Calculations on a Ga atom (bonded to 5 O; to 4 O without the defect; 3.57 Å from the defect) at interstitial H (charge -1; as a hydroxyl; nearest metals Zn at 2.4 Å, Ga at 2.4 Å, Ga at 2.8 Å, Ga at 3.4 Å and Ga at 3.6 Å) in a-InGaZnO4 obtained at a quenching rate of 270 K ps⁻¹ with r2SCAN (remark: such values missed their lab check; a learned potential made the glass; metals trap two of the electrons, and in HSE06 such forms are almost never as stable as charge +1; includes a lasting rearrangement of the glass) yield a quadrupole coupling C_Q of ⁷¹Ga of -25.1 MHz and a field-gradient asymmetry η of 0.16.

Calculations on a C atom (in C7H11NZr; bonded to H, 2 C and Zr; one of 5 alike) of the adsorbed product of the step O-Zr(C5H5)(NMe2)2* + H → O-Zr(C5H5)(NMe2)* + HNMe2 (earlier: ZrCp(NMe2)3 binds at O-H and loses NMe2 as HNMe2) on OH-terminated α-cristobalite SiO2(101) bearing 4.9 single Si–OH groups per square nanometer (adsorption density 0.61 nm⁻²) with r2SCAN ΔSCF on r2SCAN+rVV10 geometries (remark: not checked against measurements; the product may have lower forms) yield a core-level C 1s binding-energy shift (relative to C bonded to H, 2 C and Zr in gaseous ZrCp(NMe2)3) of -0.16 eV, an initial-state part of the C 1s shift (relative to C bonded to H, 2 C and Zr in gaseous ZrCp(NMe2)3) of 0.44 eV and a final-state (screening) part of the C 1s shift (relative to C bonded to H, 2 C and Zr in gaseous ZrCp(NMe2)3) of -0.60 eV.

Calculations on the short-circuited VN/o-HfO2/VN heterostructure (polar Pca2_1 phase, V-terminated electrodes, all layers (111)-oriented) (thickness: 6 cation planes, electrodes: VN (B1) strained to the film, model: abrupt single-domain, P reference: cubic fluorite) with r2SCAN+rVV10 (remark: not checked against measurements) yield a mean out-of-plane polar cation-anion offset in the bulk of 0.17 Å.

With B2GP-PLYP-D3(BJ)//ωB97X-D3(BJ), we obtain for the gas-phase dissociative ionization e⁻ + BH2(tBu) → BH(tBu) + H⁺ + 2 e⁻ (remark: not checked against measurements) a thermochemical threshold energy at 0 K of 17.96 eV.

Calculations on coherently strained Ir on Mo(100) with r2SCAN+rVV10 (remark: this method missed its lab check on wetting; the slab's magnetism may be an artefact) yield an energy per atom to add monolayer 1 from the unstrained bulk metal (negative if it wets) of -0.53 eV, an energy per atom to add monolayer 2 from the unstrained bulk metal of 0.85 eV, an energy per atom to add monolayer 3 from the unstrained bulk metal of 0.60 eV, a change in surface energy from the first monolayer, against the bulk metal of -0.86 J/m², a binding energy per atom of the first monolayer against free atoms (positive if bound) of 8.11 eV and an energy per atom to bury the first monolayer under the substrate's top layer of 0.84 eV.

Calculations on H* + MoI4* → HI* + MoI3* on Si-terminated Mo5Si3(110) with RPBE//rev-vdW-DF2 (remark: only an estimate, as no saddle converged) yield an activation barrier from the separately adsorbed reactants of 1.64 eV.

With optB88-vdW//rev-vdW-DF2, we obtain for C2H2 adsorbed on Mo(321) (remark: the same calculation in rev-vdW-DF2 missed its lab check) an adsorption energy (negative if bound) of -3.67 eV and a formation energy (against CH4(g) and H2(g)) of 0.76 eV.

Calculations on wurtzite GaN doped with 8.33% Lu on the cation sites ((0001) layer under equibiaxial strain of -1%, one Ga44Lu4N48 special quasi-random cell, domain-wall-free polarity inversion through the h-BN-like layered structure) with LDA (remark: the same calculation in r2SCAN+rVV10 missed its lab check; real films switch at far lower fields) yield an intrinsic coercive field from the path's steepest slope (forward) of 45.4 MV/cm and an intrinsic coercive field from the path's steepest slope (backward) of 45.4 MV/cm.

Calculations on Mg_i in anatase titanium(IV) oxide [I41/amd] with r2SCAN with HSE06 band edges (remark: a lower state may be missing; a further charge may be stable) yield a highest stable charge of 2 e and a lowest stable charge of 0.00 e.

With r2SCAN, we obtain for the Se_Si–N_Si center in elemental silicon (q = +1) (remark: such values missed their lab check; one k-point can split like atoms by about 0.3 eV; the frozen core may make Si's shifts 10 to 20% too large) an initial-state Si 2p binding-energy shift from the perfect crystal (mean over 3 atoms 2.5 Å from the defect's centre) of 1.07 eV, an initial-state Si 2p binding-energy shift from the perfect crystal (mean over 3 atoms 3.3 Å from the defect's centre) of 1.00 eV, an initial-state Si 2p binding-energy shift from the perfect crystal (mean over 5 atoms 3.8 Å from the defect's centre) of 0.38 eV and an initial-state Si 2p binding-energy shift from the perfect crystal (mean over 3 atoms 4.6 Å from the defect's centre) of 0.06 eV.

With r2SCAN, we obtain for a Zn atom (with a share of the trapped electrons; neighbours O at 1.94, 1.99 and 1.99 Å; nearest metal In at 2.53 Å; 4.38 Å from the defect) at interstitial H (charge -1; as a hydroxyl; nearest metals Zn at 2.6 Å, Zn at 2.6 Å, Ga at 2.6 Å, Ga at 2.6 Å and In at 2.9 Å) in amorphous multicomponent oxide with In, Ga and Zn cations in a mole ratio of 1:1:2 (remark: not checked against measurements; a learned potential made the glass; metals trap two of the electrons, and in HSE06 such forms are almost never as stable as charge +1; includes a lasting rearrangement of the glass; without the cell's charged background, about 0.2 eV higher per unit of positive charge; with the core hole its sign may differ) an initial-state Zn 1s binding-energy shift (relative to its element's mean in the defect-free film) of 0.90 eV and an initial-state Zn 1s binding-energy shift (relative to the same atom without the defect) of 0.73 eV.

With TASK on r2SCAN geometries, we obtain for crystalline silicon (Fd-3m) with 7.7×10²⁰ cm⁻³ of gallium impurities occupying 1.56% of the lattice sites (regularly spaced neutral dopants, constrained to the pristine r2SCAN cell, no SO coupling) (remark: not checked against measurements) a Fermi level below the valence band edge (undoped host with as many holes in jellium) of 0.290 eV.

Calculations on an isolated Mo⁰–Ba⁰ atom pair (head-on impact, CM-frame energies, lowest electronic state obtained) with scalar-relativistic CCSD(T) (remark: not checked against measurements; less sure, as one determinant describes the pair poorly) yield a distance of closest approach (at 1 eV) of 2.199 Å and a distance of closest approach (at 3 eV) of 1.979 Å.

With PBEsol, we obtain for a 3-atom Ag cluster on a θ-TaN(0001) slab whose next N plane is replaced entirely by NH (without surface reaction) (remark: the same calculation in r2SCAN+rVV10 missed its lab check; an idealized termination) an energy of the heaped or upright form less the flat-lying form of -0.61 eV.

Calculations on gaseous InH(OiPr) (name: hydrido(isopropoxo)indium) with binary-encounter-Bethe (BEB) theory on Hartree-Fock orbitals with an ωB97M-V threshold (remark: not checked against measurements) yield a total electron-impact ionization cross section at 50 eV of 12.8 Å², a total electron-impact ionization cross section at 70 eV of 13.8 Å², a total electron-impact ionization cross section at 100 eV of 13.6 Å², a total electron-impact ionization cross section at 200 eV of 11.1 Å², a total electron-impact ionization cross section at 500 eV of 6.76 Å² and a total electron-impact ionization cross section at 1000 eV of 4.17 Å².

With HSE06, we obtain for a substitutional vanadium impurity at the magnesium site in magnesium monoxide a distance from the V atom to its nearest neighbour, O (charge 0) of 2.14 Å and a displacement of the V atom from the lattice site (charge 0) of 0.00 Å.